First-principles data

## ordered GeS1.5Se0.5 (P3m1, trigonal)
SevenNet-l3i5+D3(BJ) (machine-learned potential) results
cell volume per atom: 19.9 Å^3/atom

## zinc-blende InP (F-43m)
r2SCAN results
Poisson's ratio (Hill): 0.279
Vickers hardness (empirical model): 5.262 GPa
longitudinal sound speed in the polycrystalline material: 4.918 km s⁻¹
polycrystalline transverse sound velocity: 2.722 km s⁻¹
Debye temperature from elastic wave velocities: 305.8 K
expt.: Poisson's ratio 0.369 (zincblende, 300 K, stress and strain within {111} plane; derived from measured elastic constants, ultrasonic wave velocity), microindentation hardness 4.1 GPa, longitudinal speed of sound 5.13 km/s (zincblende, 300 K), transverse speed of sound 3.1 km/s, Debye temperature 321 K (zincblende, 0 K)

## BaSrTi2O6 (Fm-3m), -1.5% biaxial strain in the (111) plane
PBEsol results
cell parameter a: 7.831 Å
crystallographic density Dx: 5.765 g/cm3
mean NN distance: 2.115 Å
shortest Sr–neighbor distance in the first coordination shell: 2.746 Å
distance from Sr to its farthest first-shell neighbor: 2.791 Å
out-of-plane strain ε⊥ for the (111) orientation: 0.938 %

## Pt2Ni6GeSi7 (Pm), -2% biaxial strain in the (001) plane
r2SCAN results
density of states within about 0.4 eV of the Fermi energy: 0.301 states/eV per atom
strain energy: 10.16 meV/atom
mean in-plane stress (negative in compression): -6.314 GPa